First-principles data

Within r2SCAN+rVV10, K₃AgU₂S₆ (space group C2/m, monoclinic) is found to have a volume of 25.5 Å³ per atom.